DFT results

1. indium gallium oxide (amorphous, 1 In per 1 Ga), In atom (neighbours O at 2.11, 2.19, 2.22, 2.26, 2.28 and 2.44 Å; nearest metal Ga at 3.13 Å), sample 4, generated by quenching, no defect introduced: DFT-r2SCAN (remark: not checked against measurements; a learned potential made the glass) In 1s binding energy shift in the initial-state approximation, relative to the In mean in the pristine film 0.56 eV
2. gaseous Cu(NMe2)⁻, doublet, anion of: (dimethylamido)copper: ωB97X-D3(BJ) zero-point energy E_ZP 2.154 eV
3. polar orthorhombic (Pca21) Hf0.5Zr0.5O2 with Tm on 18.8% of the cation sites and compensating vacancies on 4.69% of the O sites, stress-free, one quasi-random Hf13Zr13Tm6O61 cell, single domain, axis 1 the long one and 3 along the polarization as counted from fluorite: DFT-PBEsol (remark: not checked against measurements; the polar phase is strongly distorted) C11 341 GPa, C22 373 GPa, C33 373 GPa, C23 133 GPa, C13 118 GPa, C12 135 GPa
4. In2O3:Ta (Ia-3, [Ta] = 9.5×10²⁰ cm⁻³, 3.12% of In sites), periodic supercell, dopant charge state q = 0, site next to 6 O, undoped r2SCAN cell parameters, site point group 2, SOC not included: LAK on r²SCAN geometries (remark: not checked against measurements; another form is close in energy, and other methods may prefer it) E_F − E_C 1.570 eV
5. amorphous mixed oxide of indium, gallium and zinc in the atomic proportions 1:1:2, O atom (bonded to 1 In, 1 Ga and 1 Zn at 1.82 to 2.06 Å), sample 4, generated by quenching, no defect introduced: r²SCAN with semicore states (remark: such values missed their lab check; a learned potential made the glass) nuclear quadrupole coupling constant C_Q of ¹⁷O 4.67 MHz
6. B2Ti [P6/mmm], Co diffusion by exchange with a vacancy, substitutional on the Ti site, paired with V_Ti: DFT-r2SCAN (remark: not checked against measurements; may not be converged with the cell's size) solute–vacancy binding energy (positive = attractive) 0.13 eV
7. polar Pca2₁ phase of ZrO2 with 3.12 cat.% La and F on 1.56% of anion sites, zero external stress, one Zr31LaO63F SQS supercell, one domain, index 1 for the long axis and 3 for the polar axis, pointing along P relative to fluorite: r²SCAN+rVV10 clamped-ion contribution to the piezoelectric constant e33 0.64 C/m2, e33^int -2.37 C/m2, C33 at fixed internal atomic coordinates 414 GPa
8. Ge2Sc [Cmcm], (001) single crystal, transport along [100], fully diffuse surface scattering (p = 0): r²SCAN + a Boltzmann size-effect model (remark: not checked against measurements; its bulk resistivity comes from a calculation that missed its lab check) thin-film resistivity at 295 K and 5 nm thickness 38.8 μΩ·cm, thin-film resistivity at 295 K and 10 nm thickness 29.0 μΩ·cm, thin-film resistivity at 295 K and 20 nm thickness 23.8 μΩ·cm
9. Ga3RuY [Pm-3m], geometry optimized at the r²SCAN level: PBEsol + Boltzmann transport with a constant relaxation time (remark: the same calculation in r2SCAN missed its lab check on Hall coefficients for a constant mean free path; the mean Hall coefficient's sign depends on the scattering that is assumed) ordinary low-field Hall coefficient R_H at 295 K (negative for electrons) -0.966 ×10⁻¹⁰ m³/C
10. alpha-quartz O2Si, Zr–F defect pair (Zr_{Si}–F_{O}), charge -1, atom: F with 1 Zr at 1.99 Å and 1 O at 2.54 Å, part of the defect: PBEsol ΔSCF on r²SCAN geometries (remark: such values missed their lab check, which had only other elements) F 1s XPS chemical shift vs. F on the O site (q = +1) -7.29 eV
11. SiHCl3(ads) on Si-terminated MoSi2(112), tetragonal phase: rev-vdW-DF2 (remark: this method missed its lab check) E_ads (negative if bound) -0.40 eV, E_f [HCl(g)/SiH4(g)/H2(g) reference] -2.82 eV
12. (111) twin boundary in MnP-type NiSi with interstitial H, 1.14 nm² per solute atom: DFT-r2SCAN (remark: not checked against measurements; the cut leaves faces that lie above the crystal's plain ones) Rice-Wang change in work of separation per solute atom, solute at its most stable site on either fracture surface (negative if embrittling) -0.98 eV, solute-induced change in work of separation, with the solute at its most stable site on either fracture surface -0.14 J m-2, surface segregation energy from an interstitial site in bulk NiSi, solute at its most stable site on either fracture surface (negative if bound) -1.79 eV